Simulation summary

r2SCAN predicts that Mn4Fe2Ga3 (space group P-3m1) (remark: 48% if the elements aren't told apart) has a fraction of the Wulff shape covered by the predominant {hkl} family of 32 %.
r2SCAN gives tetragonal La₅GeSe₄ (space group I4/m) (remark: 93% if the elements aren't told apart) a fraction of the Wulff shape covered by the predominant {hkl} family of 58 %.
r2SCAN+rVV10 predicts that monoclinic InAl₂P₃ (space group Cc) has a fraction of the Wulff shape covered by the predominant {hkl} family of 32 %.
r2SCAN predicts that MnFeCo6 (space group Amm2) (remark: 58% if the elements aren't told apart) has a fraction of the Wulff shape covered by the predominant {hkl} family of 37 %.
r2SCAN+rVV10 gives orthorhombic Sr₂Mg₅Ag₅ (space group Pmmm) (remark: 39% if the elements aren't told apart) a fraction of the Wulff shape covered by the predominant {hkl} family of 27 %.
r2SCAN predicts that tetragonal Fe₄Ir (space group I4/m) (remark: 40% if the elements aren't told apart) has a fraction of the Wulff shape covered by the predominant {hkl} family of 28 %.
r2SCAN predicts that InSiS3 (space group P-31m) has a fraction of the Wulff shape covered by the predominant {hkl} family of 88 % and an elongation of the equilibrium crystal shape of 1.
r2SCAN+rVV10 gives monoclinic Fe₂Ni₃ (space group C2/m) (remark: 52% if the elements aren't told apart) a fraction of the Wulff shape covered by the predominant {hkl} family of 30 %.
r2SCAN gives tetragonal HfTa₄Mo₅ (space group P4/mmm) (remark: 55% if the elements aren't told apart) a fraction of the Wulff shape covered by the predominant {hkl} family of 35 %.
r2SCAN gives gamma′-Cu₃Al (remark: 41% if the elements aren't told apart) a fraction of the Wulff shape covered by the predominant {hkl} family of 29 %.
r2SCAN predicts that orthorhombic Zr₃TiN₄ (space group Cmmm) (remark: 100% if the elements aren't told apart) has a fraction of the Wulff shape covered by the predominant {hkl} family of 67 %.
r2SCAN predicts that tetragonal V₂Ru (space group I4/mmm) (remark: 49% if the elements aren't told apart) has a fraction of the Wulff shape covered by the predominant {hkl} family of 34 %.
r2SCAN predicts that orthorhombic ScZr₂N₃ (space group Immm) (remark: 100% if the elements aren't told apart) has a fraction of the Wulff shape covered by the predominant {hkl} family of 67 %.
r2SCAN gives CaAgF5 (space group P-1) a fraction of the Wulff shape covered by the predominant {hkl} family of 22 %.
r2SCAN+rVV10 gives Sc3Cd2In (space group P-3m1) (remark: 62% if the elements aren't told apart) a fraction of the Wulff shape covered by the predominant {hkl} family of 36 %.
r2SCAN gives orthorhombic Fe₂CoSn₃ (space group Cmmm) (remark: 37% if the elements aren't told apart) a fraction of the Wulff shape covered by the predominant {hkl} family of 26 %.